Computed values

r2SCAN-D4/SMD//B3LYP-D4 run on Si(SiH3)2(OH)-H + CH3COOOH + HF reaction in water oxidizing the Si-H bond (silicon cluster model), stepwise oxidation mechanism, with 3 additional explicit waters, etchant as a preformed complex at 1 M (remark: this method missed its lab check; the change with temperature is unreliable) finished: log10 of the Eyring rate constant per bond (s⁻¹) at 80 °C and 1 M preassociated etchant = 2.6
ωB97M-V/C-PCM//B3LYP-D4 run on H3O⁺-assisted hydrolysis of Si(OH)2F–OSi(OH)3 (a cluster mimicking SiO2) at the Si–O bond in water, plus 4 explicit H2O, etchant conc. 1 M, proceeding associatively (remark: this method missed its lab check; the change with temperature is unreliable; probably too high, as the hydronium must stay beside the bond) finished: log10 of the reaction rate per bond in 1/s from the Eyring equation at 80 °C with 1 M etchant = -0.4, log10 of the reaction rate per bond in 1/s from the Eyring equation at 160 °C with 1 M etchant = -0.3